r²SCAN predicts that orthorhombic Ru5Mo2W [Fmm2] has a volume per atom of 14.3 Å³ per atom.
r²SCAN gives orthorhombic ZnNi2Mg2 [Immm] a closest Ni–Ni contact distance of 2.34 Å, a nearest-neighbour bond length d(Ni–Zn) of 2.38 Å and a nearest-neighbour bond length d(Mg–Ni) of 2.65 Å.